Simulation summary

Task: estimate the PBE result for rhombohedral ordered CdS0.8Se0.2 in #160.
Answer: calculated energy band gap 0.67 eV

Task: estimate the LDA result for trigonal N2 Si1 Zn1 in #156.
Answer: hole eff. mass (directional harmonic avg.) 0.733 m0

Q: What does PBEsol give for trigonal Mg6 S3 Se1 Te2 in #156?
A: The effective mass of electrons is 0.23 m0.

Task: estimate the GFN1-xTB (tight binding) result for tetragonal ordered GaAs0.8Sb0.2 in #119.
Answer: lowest Γ-point phonon frequency excluding acoustic modes (imaginary reported as negative) 32.46 cm^-1

Q: What does LDA give for an atomically thin sheet of Hf1 Pt1 Se10?
A: The D(E) averaged from about 0.2 eV below to about 0.2 eV above EF is 0.365 states/eV per atom.

Task: estimate the PBEsol result for tetragonal ordered GeSe0.25Te0.75 in #123.
Answer: heat of formation -0.12 eV/atom

Task: estimate the LAK result for tetragonal Ca1 Pd2 Si2 in #139.
Answer: volume 17.9 Å^3/atom

In the lab, unstrained GaN (zincblende, F-43m) shows a band gap of 3.3 eV (low temperature).
Task: estimate the HSE06 result for zinc-blende GaN (using the AlN cell parameters).
Answer: calculated energy band gap 3.47 eV